First-principles data

Q: What does r²SCAN-D4//ωB97X-D3(BJ) give for the gas-phase dissociation GaMeEt → GaMe + C2H5 (remark: not checked against measurements)?
A: The bond cleavage energy at 0 K is 1.20 eV.

Task: estimate the HSE06-D3(BJ)//r²SCAN+rVV10 result for the etch step (*Si)SiF3 + *Ge-F → *Si + *Ge + SiF4(g) (SiF4 leaving, with a neighbour's F; once the site has reacted with 2 F2; Ge in place of one of the site's Si neighbours) on Si(100)-(2×1), with one F on each dimer atom (1.18 nm² cell) (remark: not checked against measurements).
Answer: energy change of the surface reaction up to the adsorbed products, without desorption -0.39 eV

Task: estimate the CCSD(T)//PBE0-D3(BJ) result for the gas-phase reaction WO2HBr → WO2 + HBr (remark: not checked against measurements; the saddle lies below the separated products).
Answer: one-step enthalpic barrier at 298 K 319.3 kJ mol⁻¹

Task: estimate the PBEsol on HSE06 geometries result for the model's 4 O atoms bonded to two Al and one Si in the amorphous Al2O3 in a stack of Al2O3/Si(001) interface (remark: atoms' shifts narrowly missed their lab check; one small model of the interface).
Answer: average O 1s binding-energy shift in the initial-state approximation, referenced to the mean of the oxygen atoms inside the amorphous Al2O3 0.76 eV, minimum initial-state O 1s core-level shift relative to the mean line inside the amorphous Al2O3 0.36 eV and max. initial-state O 1s BE shift (vs. mean BE inside the a-Al2O3) 1.23 eV